First-principles data

## zinc-blende Ge₀.₅Si₀.₅ (F-43m, no. 216), In atom occupying a Si lattice site (In_Si), in the growth that favours it most, with chemical potentials relative to the elements of 0 eV for In and 0 eV for Si
r²SCAN with HSE06 band edges results
remark: not checked against measurements
charge-state 0 formation energy (EF at the VB maximum): 1.15 eV
charge-state -1 formation energy (EF at the VB maximum): 1.30 eV
E_form (EF at midgap): 0.75 eV

## the gas-phase dissociative electron attachment e⁻ + BHBr2 → BHBr⁻ + Br
r²SCAN-D4//ωB97X-D3(BJ) results
remark: not checked against measurements
0 K thermochemical limit for the reaction: 3.67 eV